First-principles data

acid attack by aqueous H3O⁺ on the silicon nitride model cluster Si(NH2)2F-NHSiH3 with hydrolysis of its Si–N bond, 6 further explicit waters, etchant at 1 mol/L, an alternative to the lowest path found, associative path | r2SCAN-D4/SMD//B3LYP-D4 (remark: this method missed its lab check; ωB97M-V's Si-N barriers are far below those from measured etch rates) | ΔG‡ at 25 °C (maximum rise in G from the reactants or any prior minimum) 26.3 kJ mol⁻¹
Fe single atom on pristine 1T-phase TiS2 monolayer, free-standing, where it lands | r2SCAN+rVV10 (remark: this method missed its lab check) | magnitude of z relative to the sheet midplane 1.97 Å
neutral Si–N bond hydrolysis in Si(CH3)(OH)2–NHSiH3 (SiCN cluster model) in water, 3 further explicit waters, in pure water, an alternative to the lowest path found, associative path | ωB97M-V/SMD//B3LYP-D4 (remark: this method missed its lab check; ωB97M-V's Si-N barriers are far below those from measured etch rates) | ΔG‡ at 25 °C (maximum rise in G from the reactants or any prior minimum) 103.7 kJ mol⁻¹
hydroxylated monoclinic HfO2 (001) facet with 7.6 μ-OH groups per nm², surface Hf atom (bonded to 6 O, and to N of the adsorbate; 1.0 Å below the adsorbate-free surface's top heavy atom) beside the adsorbed product of the step O-H* + Sn(NMe2)4 → O-Sn(NMe2)3* + HNMe2, coverage 0.95 per nm² | r2SCAN on r2SCAN+rVV10 geometries (remark: the product may have lower forms) | ground-state Bader charge of Hf 2.64 e | net Bader charge of the core-ionized hafnium atom, core-hole charge included 2.75 e
SiC (#186), substitutional Ge on the C site at the (3,1) single Shockley stacking fault on the (0001) plane, 4H polytype, Zhdanov numbers counted towards the Si face, charge 0 | r2SCAN (VASP) | ΔV_rel at a site remote from the fault plane 16.6 Å3
CHC* dissociation to C2* and H* on NiSi(010) with mixed Ni/Si termination (indexed with b < a < c) | harmonic transition-state theory on r2SCAN+rVV10//rev-vdW-DF2 (remark: the same calculation in rev-vdW-DF2 missed its lab check on barriers; the surface itself rearranges) | log10 of the rate constant of the forward reaction in s⁻¹ at 200 °C 4.2 | log10 of the rate constant of the forward reaction in s⁻¹ at 300 °C 5.9 | log10 of the rate constant of the forward reaction in s⁻¹ at 400 °C 7.0 | log₁₀(k_−1/s⁻¹), reverse step, per site with θ = 1 for each reacting adsorbate, T = 300 °C 6.2
wurtzite ZnO (10-10) slab model (space group P63mc, 3 cation layers, no substrate), bare | r2SCAN+rVV10 (remark: not checked against measurements) | average bond length of 3-fold coordinated surface O 1.88 Å | mean Bader charge of 3-coordinate oxygen at the surface -1.22 e | average bond length of 4-fold coordinated surface O 1.96 Å | mean Bader charge of 4-coordinate oxygen at the surface -1.25 e
a 5-atom Ru cluster on monolayer WS2, lowest form found, unreacted with the surface | r2SCAN+rVV10 (remark: this method missed its lab check) | E_b = [n E_adatom/slab − E_cluster/slab − (n − 1) E_slab]/n 1.32 eV | binding energy of one atom to the rest of the adsorbed cluster, relative to an isolated adatom (positive if bound) 1.85 eV | E/atom above the bulk metal 2.83 eV | E_b/n relative to isolated gas-phase atoms (positive = bound) 3.84 eV
bare W(110) slab, reaction [C2H3O2]* + Ru(tmm)(CO)3 → [C2H3O2]Ru(tmm)(CO)2* + CO (Ru(tmm)(CO)3 = tricarbonyl(trimethylenemethane)ruthenium) at a full inhibitor layer of acetic acid (bound by AcOH → C2H3O2* + ½ H2; 7.4 per nm²), less one molecule per cell,, 1.48 nm² cell | r2SCAN+rVV10 (remark: an unconfirmed saddle) | Bader partial charge on the reacting O atom in the transition-state structure -1.24 e | Bader partial charge on the reacting Ru atom in the transition-state structure 0.91 e | Bader partial charge on the reacting C atom in the transition-state structure 1.12 e
monoclinic ZrO2 (P21/c), C on O's site next to interstitial H, charge 0, spin 1/2, on the O site with 3 Zr at a mean 2.09 Å, about C1 symmetry, nucleus: Zr with 6 O at 2.10 to 2.24 Å, 1 C at 2.21 Å and 1 H at 2.25 Å, 2.21 Å from the atom with the most spin | DFT-HSE06 (remark: this charge is never the stable one; the isotropic part lacks core polarization) | anisotropic component (A∥ − A_iso)/2 of the ⁹¹Zr hyperfine tensor -4.39 MHz
amorphous Ga-Zn oxide (Ga:Zn = 1:2), O atom (bonded to 4 Zn at 1.94 to 2.00 Å) (the higher in coupling of 2 such), defect-free, quenched sample 2 | r2SCAN with semicore states (remark: such values missed their lab check; a learned potential made the glass) | ¹⁷O quadrupole coupling constant (C_Q) 1.88 MHz
SiHOC(CH3)(CHC(CH3)(O)) adsorbed on Cu(111) | rev-vdW-DF2 | shortest O–Cu bond length between adsorbate and surface 2.09 Å | shortest Si–Cu bond length between adsorbate and surface 2.31 Å | longest C-C bond length in the adsorbate 1.50 Å | d_max(C-O) within the adsorbate 1.34 Å | d_O–Si of the adsorbed species 1.72 Å | d_Si–H of the adsorbed species 1.50 Å
p(2×2)-O/Ir(111) (0.25 ML, fcc hollow), Cl atom (bonded to Cl, and to Ir of the surface) of intact adsorbed Cl2, coverage 0.98 per nm² | RPBE ΔSCF on r2SCAN+rVV10 geometries (remark: not checked against measurements; at best metastable, as a reacted form is lower) | Cl 2p3/2 binding energy shift relative to Cl bonded to Cl in gas-phase Cl2, after adding the work function of the adsorbate-free surface -4.04 eV
amorphous In-Ga-Zn oxide (In:Ga:Zn = 2:2:1), O atom (bonded to 1 In and 2 Ga at 1.87 to 2.14 Å), defect-free, quenched sample 3 | HSE06 on r2SCAN geometries (remark: such values missed their lab check; a learned potential made the glass) | ¹⁷O quadrupole coupling constant (C_Q) 5.48 MHz
Ru (#194), freestanding 1.07 nm (0001) film, 5 atomic layers, with 7.9 Cl atoms/nm² adsorbed in an ordered layer on the top face | PBEsol on rescaled r2SCAN geometries (remark: not checked against measurements; the adsorbed atoms are so close that they probably repel and overlap) | [E(slab + n Cl) − E(slab) − (n/2) E(Cl2)]/n without ZPE -1.86 eV
intermediate of the gas-phase protolysis CoCp2 + HI → CoCpI + CpH, doublet, whose only reacting bonds are the old Co-C and the new H-C | PBE0-D3(BJ)//ωB97X-D3(BJ) (remark: not checked against measurements) | relative enthalpy ΔH at 298 K (isolated reactants taken as zero) 45.4 kJ mol⁻¹
amorphous SiO2 with 4.1 OH per 100 Å² of surface, reaction O-H* + MoCp2H2 → O-MoH(C5H5)2* + H2 (MoCp2H2 = bis(cyclopentadienyl)dihydridomolybdenum) at a full inhibitor layer of (dimethylamino)trimethylsilane (bound by SiMe3(NMe2) + H* → SiC3H9* + C2H7N; 2.8 per nm²), 1.45 nm² cell, gas at 10 Pa | transition-state theory on rev-vdW-DF2//r2SCAN+rVV10 (remark: not checked against measurements; from a constrained structure, not a true saddle; one patch of a glass that a learned potential made; the slab has a lower form; with estimated vibrations) | log10 of the rate constant from the adsorbed state in s⁻¹ at 250 °C -22.3
AlMe3 on F-terminated Si(100)-(2×1) with one F per dimer atom, coverage 0.85 per nm², intact | r2SCAN+rVV10 (remark: at best metastable, as a reacted form is lower in r2SCAN+rVV10) | sum of the net atomic Bader charges over the adsorbate 0.09 e | adsorption-induced vacuum level shift 0.02 eV
β-Ga2O3 (C2/m), Mg on Ga's site, on the Ga site with 6 O neighbours at a mean 2.00 Å, net spin 2 μB at charge +1 and 1 μB at charge 0, in a metastable form at charge 0 | HISS (remark: such values missed their lab check) | structural relaxation energy of the q = +1 state from the atomic positions of the q = 0 state 1.35 eV | Huang–Rhys factor S for relaxation in charge state +1 from the geometry of charge state 0 36 | 1D effective phonon energy ħΩ, charge +1, +1/0 CCD 33 meV | structural relaxation energy of the q = 0 state from the atomic positions of the q = +1 state 1.26 eV | Huang–Rhys factor S for relaxation in charge state 0 from the geometry of charge state +1 29 | 1D effective phonon energy ħΩ, charge 0, +1/0 CCD 39 meV
rhombohedral InGaZnO4 (R3m) with Se substituting for 2.78% of the O (1.4×10²¹ dopants per cm³), crystal with Ga and Zn in separate layers, periodic array of neutral dopants, site beside 1 Ga and 3 Zn, at the undoped r2SCAN lattice, site symmetry m, no spin-orbit coupling | DFT-r2SCAN (remark: not checked against measurements; another form is close in energy, and other methods may prefer it) | conduction electron group velocity as a fraction of the undoped band's at the filling level for one electron per dopant atom, corrected for folding by the dopant superlattice 1 | retained spectral weight (unfolded conduction band, at the level for 1 electron/dopant) 95 % | Se character of the CB (at E_F for 1 e⁻ per dopant) 1.8 % | contribution of the replaced host atom to the conduction band before doping, at the Fermi level for one electron per dopant 1.2 %
single Cu impurity in phosphosilicate glass at 1 P : 8 Si, Fermi level at mid-gap | DD-PBE0 on r2SCAN geometries (remark: not checked against measurements; the glass is a bond-switching model) | stable charge state q 1 e
amorphous In-Ga oxide (In:Ga = 3:1), O atom (of a hydroxyl; neighbours In at 2.21 Å (which has 6 O), In at 2.25 Å (6 O), In at 2.41 Å (7 O); H at 0.973 Å; 0.97 Å from the defect) at interstitial H (charge +1; as a hydroxyl; nearest metals In at 2.7 Å, In at 2.8 Å, In at 2.8 Å, Ga at 3.0 Å and In at 3.2 Å) | HSE06 on r2SCAN geometries (remark: such values missed their lab check; a learned potential made the glass; includes a lasting rearrangement of the glass) | ¹⁷O quadrupole coupling constant (C_Q) -6.12 MHz | electric field gradient asymmetry parameter 0.16
cubic Y2O3 (Ia-3), interstitial F | DD-RSH-CAM (remark: a lower state may be missing; the guest may have taken a host atom's site; a further charge may be stable; this method missed its lab check) | q_max (stable charge states) 1 e
clean bixbyite In2O3(111) surface, surface O atom (bonded to 3 In, and to Si of the adsorbate; 0.1 Å above the adsorbate-free surface's top heavy atom) beside the adsorbed product of the step SiMe3(NMe2) → SiMe3* + NMe2*, coverage 0.56 per nm² | PBEsol ΔSCF on r2SCAN+rVV10 geometries (remark: its lab check passed, but had no case like this; the product may have lower forms) | O 1s core-level binding energy (CLBE, from the surface's pre-adsorption vacuum level, aligned to one measured peak) 536.21 eV | O 1s CLS relative to the substrate component 1.10 eV